Calculations on Ti2Cu4Ni2B in I4/mmm with HISS yield a volume per atom of 12.0 Å³/atom.
With PBE0+SOC, we obtain for Pb3SnS2Se2 in Cmmm a volume per atom of 27.4 Å³/atom.